Calculated properties

Calculations on the (N$_{\mathrm{O}}$–Na$_{\mathrm{Mg}}$) defect complex in rock-salt MgO (charge +3, spin 1/2, about C1 symmetry, nucleus: Mg with 5 O at 1.87 to 2.47 Å and 1 N at 1.96 Å, 1.96 Å from the atom with the most spin) with HSE (remark: the isotropic part lacks core polarization) yield a ²⁵Mg isotropic hyperfine coupling constant of -6.74 MHz and an anisotropic ²⁵Mg hyperfine coupling constant b (A∥ = a + 2b) of -1.58 MHz.